Computed values

- VSi2 (Cmcm): r²SCAN magnetic moment 0.00 Bohr magnetons per atom
- AlMg15Ge16CSb31 (#1): HSEsol E_f -0.07 eV atom⁻¹
- CsTi2(PO4)3 (R-3c): r²SCAN self-trapping energy of the electron polaron 0.68 eV, electron polaron level below the CBM 1.56 eV
- Al4GaRu4Ge (#99): r²SCAN modulus of rigidity (G) 117 GPa, Young's modulus E 293 GPa
- Ga3Mo3Ge2As(021) (#5): r2SCAN+rVV10 surface energy σ 1.89 J m⁻²
- K2BiNbO6 (Fm-3m): r²SCAN E_f -2.01 eV atom⁻¹
- Zr3Sc2C4Cl2 (#164): r²SCAN magnetic moment 0.00 Bohr magnetons per atom
- Ba6Cm2Mo3O18 (P-1): r2SCAN+U cell volume per atom 15.7 Å^3/atom
- Bi11Ni8Sc11 (#5): r2SCAN+rVV10 modulus of rigidity (G) 51 GPa, Young's modulus E 128 GPa
- Ta5B2C4 (#187): r²SCAN magnetic moment 0.00 Bohr magnetons per atom
- NaSiO(OH)3 (R-3): the RPA on parting layers (on PBEsol's orbitals, with r2SCAN+rVV10's spacing and relaxation) RPA exfoliation energy 144.5 meV/Å^2
- Cu6La9Ca2RaN12 (#38): r²SCAN mass per unit volume 6.65 g/cm^3, energy above the lowest-energy combination of other phases 46 meV atom⁻¹, atomization energy per atom 5.10 eV atom⁻¹, electronic DOS g(E_F) 0.22 per eV per atom
- ε-InSe (P-6m2): rev-vdW-DF2 mass per unit volume 5.39 g/cm^3, energy above the lowest-energy combination of other phases -19 meV atom⁻¹ [observed: InSe (phase not stated): density 5560 kg/m³]
- Li2Ni2Ga3 (R-3m), (0001) surface, no spin: r²SCAN surface energy σ 0.29 J m⁻²
- NiP2 (Pnnm), (101) surface, no spin: r²SCAN surface energy σ 0.93 J m⁻²
- PtSr4O6 (#167): GGA-PBEsol bulk modulus B_0 105 GPa